First-principles data

DFT-HSE06 predicts that Al on Hf's site next to N on O's site in HfO2 (space group Pca21) (charge +1, spin 1/2, on the O site with 3 Hf at a mean 2.10 Å, about C1 symmetry, nucleus: Hf with 6 O at 2.03 to 2.20 Å and 1 N at 2.34 Å, 2.34 Å from the atom with the most spin) (remark: the electron may be partly the host's own; the isotropic part lacks core polarization) has an A_iso(¹⁷⁷Hf) of -15.0 MHz and a dipolar ¹⁷⁷Hf hyperfine coupling constant T (A∥ = a_iso + 2T) of -0.61 MHz.